We ran r2SCAN on HSE06 geometries on Lu on Hf's site next to a vacancy of O in monoclinic HfO2 (P21/c) (charge 0, spin 1/2, on the O site with 3 Hf at a mean 2.08 Å, about C1 symmetry, nucleus: Lu with 6 O at 2.13 to 2.27 Å, part of the defect, 4.05 Å from the atom with the most spin) (remark: the isotropic part lacks core polarization) and found that its isotropic hyperfine constant a_iso of lutetium-175 is 323 MHz and its anisotropic ¹⁷⁵Lu hyperfine constant b (A∥ = a + 2b) is 24.0 MHz.